Computed values

1. Sc3BSn (Pm-3m), +2% uniaxial strain along [111]: PBEsol (remark: without LO-TO splitting) top optical phonon 483 cm-1
2. ordered TiSi0.625Ge0.375 (Cm), P = 4 GPa: MACE-MPA-0 (machine-learned potential) volume 15 Å³/atom
3. CSi3 (P3m1), uniaxial ε_[0001] = +1%, ε⊥ = 0: PBEsol calculated band gap 0.0 eV
4. CsBiMo2O8 (P-3m1): SCAN energy of formation -2.0 eV/atom
5. ordered AlAs0.5P0.5 (P3m1): PET-MAD-S 1.6 (machine-learned potential) bulk modulus 74 GPa
6. Mg4SnSiO8 (P3m1): HSE06@PBE calculated band gap 4.8 eV
7. GeC (P63/mmc): LDA volume 18 Å³/atom
8. 1T-SnSe2 (P-3m1), +2.4% biaxial strain in the (0001) plane: PBE+D3(BJ) (remark: without LO-TO splitting) top optical phonon 228 cm-1